Simulation summary

SnCd4Te5 in I4/mmm, No. 139; TM; heat of formation: -0.29 eV per atom
Hg3Pb2Se5 in R3m; optPBE-vdW; heat of formation: -0.21 eV per atom
Ni3Ca2 in P-3m1, No. 164; RPA@r2SCAN; heat of formation: -0.03 eV per atom
AgW7 in C2/m, No. 12; SCAN+rVV10 (remark: doubtful: it includes the strain energy of another functional's geometry); heat of formation: 0.32 eV per atom